{"compound": "RuLiCs2Cl6", "space_group": "P-3m1, #164", "method": "r2SCAN+rVV10", "largest spin moment within a sphere [μB]": 0.73}
{"compound": "Ti3Ta2C4", "space_group": "C2/m", "method": "r2SCAN", "bulk modulus [GPa]": 235}